First-principles data

compound, space group, system, theory, result
HgK2Rb2P2, "R-3m, no. 166", "aluminum-for-mercury substitution, 1 in 4", HSE06, calculated largest gap near EF 0.816 eV; maximum local spin moment 0.016 Bohr magnetons
Al12Sr, "I4/mmm, no. 139", -, HISS, density of states N(E) averaged over approximately EF ± 0.4 eV 0.351 states/eV per atom
CoSnGe, "F-43m, no. 216", -, MACE-MPA-0 (machine-learned potential), ΔHf -0.08 eV atom⁻¹
γ′-AlPt3, -, "molybdenum-for-aluminum substitution, 1 in 8", PBEsol, density of states N(E) averaged over approximately EF ± 0.4 eV 0.532 states/eV per atom